Task: estimate the r2SCAN meta-GGA result for the (112̄0) surface plane of AsHfPZr (space group No. 164) (7.4 Å film).
Answer: mean nearest-neighbour (NN) spacing 2.542 angstrom, vertical distance between the film's topmost and bottommost nuclei 5.982 angstrom and minimum distance between any two atoms 2.462 angstrom

Q: What does HSE06 hybrid DFT give for the (010) surface plane of AgInTe₂ (silver indium telluride) (space group No. 33) (9.1 Å film)?
A: The mean nearest-neighbour (NN) spacing is 2.748 angstrom, the vertical distance between the film's topmost and bottommost nuclei is 7.754 angstrom and the minimum distance between any two atoms is 2.674 angstrom.

Q: What does r2SCAN meta-GGA give for the (100) surface plane of CdHg₄Se₂Te₃ (space group No. 119) (9.0 Å film)?
A: The mean nearest-neighbour (NN) spacing is 2.690 angstrom, the vertical distance between the film's topmost and bottommost nuclei is 7.720 angstrom and the minimum distance between any two atoms is 2.599 angstrom.

Task: estimate the r2SCAN meta-GGA result for the (110) surface plane of La₄Pd₂Sn₅ (space group No. 12) (8.6 Å film).
Answer: mean nearest-neighbour (NN) spacing 2.881 angstrom, vertical distance between the film's topmost and bottommost nuclei 7.343 angstrom and minimum distance between any two atoms 2.678 angstrom

Task: estimate the r2SCAN meta-GGA result for the (112̄0) surface plane of CrMo₂N₄Ru (space group No. 156) (7.0 Å film).
Answer: mean nearest-neighbour (NN) spacing 1.987 angstrom, vertical distance between the film's topmost and bottommost nuclei 5.867 angstrom and minimum distance between any two atoms 1.858 angstrom

Q: What does r2SCAN+rVV10 give for a freestanding sheet of Pt₂Se₃Te (space group No. 12) (2 layers)?
A: The mean nearest-neighbour (NN) spacing is 2.535 angstrom, the distance between the outermost atomic planes is 8.630 angstrom and the mean layer spacing is 5.529 angstrom.

Task: estimate the rVV10 result for a freestanding sheet of CoMnSe₂ (space group No. 115) (1 layer) (remark: doubtful).
Answer: mean nearest-neighbour (NN) spacing 2.385 angstrom, distance between the outermost atomic planes 2.936 angstrom and unit-cell parameter a 3.760 angstrom

Q: What does HSE06 hybrid DFT give for the (100) surface plane of AgKSe (space group No. 129) (13.3 Å film)?
A: The mean nearest-neighbour (NN) spacing is 2.895 angstrom, the vertical distance between the film's topmost and bottommost nuclei is 11.47 angstrom and the minimum distance between any two atoms is 2.611 angstrom.

Task: estimate the r2SCAN meta-GGA result for the (100) surface plane of ClHgTl (space group No. 129) (10.9 Å film).
Answer: mean nearest-neighbour (NN) spacing 3.037 angstrom and minimum distance between any two atoms 2.811 angstrom

Q: What does DFT (PBEsol) give for the (100) surface plane of F₂O₂Rb (space group No. 12) (10.0 Å film)?
A: The mean nearest-neighbour (NN) spacing is 1.795 angstrom, the vertical distance between the film's topmost and bottommost nuclei is 7.214 angstrom and the minimum distance between any two atoms is 1.173 angstrom.

Task: estimate the r2SCAN meta-GGA result for the (100) surface plane of Ga₂In₃PSb₄ (space group No. 44) (8.8 Å film).
Answer: mean nearest-neighbour (NN) spacing 2.648 angstrom, vertical distance between the film's topmost and bottommost nuclei 8.182 angstrom and minimum distance between any two atoms 2.336 angstrom

Q: What does r2SCAN meta-GGA give for the (100) surface plane of Al₄CoGe₂Sc₂ (space group No. 139) (8.0 Å film)?
A: The mean nearest-neighbour (NN) spacing is 2.530 angstrom, the vertical distance between the film's topmost and bottommost nuclei is 6.322 angstrom and the minimum distance between any two atoms is 2.327 angstrom.